Compound, Symmetry, Case, Functional, Remark, Result
SrLa3Mg4, "Cmmm, No. 65", -, vdW-DF-cx, -, electronic density of states near the Fermi level (within about 0.4 eV) 1.016 states/eV per atom
ordered SnReSe2.5Te1.5, "P3m1, No. 156", -, r2SCAN+rVV10, "doubtful: the average over energy may be far from the value at the Fermi level itself, and can even change the other way", electronic density of states near the Fermi level (within about 0.4 eV) 0.514 states/eV per atom
Sn4Si3, "R3m, No. 160", -, SCAN, -, electronic density of states near the Fermi level (within about 0.4 eV) 0.111 states/eV per atom
VMn3Te8, "R-3m, No. 166", -, r2SCAN+rVV10, -, electronic density of states near the Fermi level (within about 0.4 eV) 0.428 states/eV per atom; spin polarization P close to the Fermi level 57.64 %; largest local spin magnetic moment μ_spin 3.619 μ_B
Ag3AlB8, "P6/mmm, No. 191", constrained to the Mg3AlB8 lattice, SG4, -, electronic density of states near the Fermi level (within about 0.4 eV) 0.236 states/eV per atom
Pt9AuSn2, "P4/mmm, No. 123", under biaxial strain of +3% in the (001) plane, r2SCAN+rVV10+SOC, -, electronic density of states near the Fermi level (within about 0.4 eV) 0.748 states/eV per atom
Pt2VMo2Se10, "P-3m1, No. 164", -, r2SCAN+rVV10, -, electronic density of states near the Fermi level (within about 0.4 eV) 0.470 states/eV per atom; spin polarization P close to the Fermi level 26.15 %; largest local spin magnetic moment μ_spin 1.544 μ_B
Cu9Zn2Ge, P4/mmm, -, HISS, -, electronic density of states near the Fermi level (within about 0.4 eV) 0.186 states/eV per atom
YAl2Hf3C5N, P1, -, PBEsol, -, electronic density of states near the Fermi level (within about 0.4 eV) 0.413 states/eV per atom
AuIn2, "Pnma, No. 62", "+2% biaxial strain in (010), no Poisson relaxation", PBEsol, -, electronic density of states near the Fermi level (within about 0.4 eV) 0.401 states/eV per atom; total energy per atom referenced to zero strain 8.029 meV/atom; mean biaxial stress (tension positive) 2.766 GPa
Mg4La2AuAg, "Amm2, No. 38", -, optB88-vdW, -, electronic density of states near the Fermi level (within about 0.4 eV) 0.657 states/eV per atom
Sr3Cr2S8, "R-3m, No. 166", -, HLE17, -, electronic density of states near the Fermi level (within about 0.4 eV) 0.395 states/eV per atom; spin polarization P close to the Fermi level 93.14 %; largest local spin magnetic moment μ_spin 1.956 μ_B